Formula  Symmetry  Functional  Remark  PZC (RPBE) [V]  RPBE electric double-layer capacitance [μF/cm²]
InSn2S6  P-3m1  RPBE  on (0001)  1.50  8.4